Calculated properties

TiS2 (titanium disulphide) in P-3m1 was studied in DD-RSH-CAM, where its calculated bandgap difference (lowest direct − fundamental, DD-RSH-CAM) equals 0.57 eV. BeZn3S4 in R3m was studied in DD-RSH-CAM with spin-orbit coupling, where its calculated bandgap difference (lowest direct − fundamental, DD-RSH-CAM) equals 0.00 eV. Within DD-RSH-CAM with spin-orbit coupling, ZnBiBaF7 in P21/c is found to have a calculated bandgap difference (lowest direct − fundamental, DD-RSH-CAM) of 0.00 eV. Within DD-RSH-CAM with spin-orbit coupling, KNb3O8 (potassium triniobate) in Cmcm is found to have a calculated bandgap difference (lowest direct − fundamental, DD-RSH-CAM) of 0.14 eV. CaSi2O5 in Pbam was studied in DD-RSH-CAM, where its calculated bandgap difference (lowest direct − fundamental, DD-RSH-CAM) equals 0.04 eV. Within DD-RSH-CAM with spin-orbit coupling, Ca2TeSe in R3m is found to have a calculated bandgap difference (lowest direct − fundamental, DD-RSH-CAM) of 0.00 eV. Within DD-RSH-CAM with spin-orbit coupling, Ga2Te3 in Cc is found to have a calculated bandgap difference (lowest direct − fundamental, DD-RSH-CAM) of 0.18 eV. Within DD-RSH-CAM with spin-orbit coupling, Ba3Ga3NbSi2O14 (barium niobium gallium silicate) in P321 is found to have a calculated bandgap difference (lowest direct − fundamental, DD-RSH-CAM) of 0.12 eV.